Simulation summary

Ca3SnS4(111) slab (P4/mmm, No. 123), a half-occupied layer of SnS termination above CaS, from the bulk band edges; r2SCAN meta-GGA; ionization energy 3.4 eV
beta-lead monoxide(100) slab (Pbcm, No. 57), Pb termination above O, from the bulk band edges; HSE06 hybrid DFT; ionization energy 5.3 eV
potassium tetrahydroborate (KBH4) (P4_2/nmc, No. 137), (110) surface, 2 H termination above KB, from the bulk band edges; r2SCAN meta-GGA; ionization energy 7.1 eV
TeO2 (Pmc21), (110) surface, ending in O over TeO, from the bulk band edges; HSE06 hybrid DFT; ionization energy 7.8 eV